First-principles data

Task: estimate the r2SCAN meta-GGA result for Cl at the W Σ3 (112) symmetric tilt GB with [1$\bar{1}$0] tilt axis (bcc) (solute on the W site 0.9 Å away from the interface plane, boundary area of 0.74 nm² per solute atom) (remark: this method missed its lab check).
Answer: segregation energy from a substitutional site in bulk W (negative if bound) -0.87 eV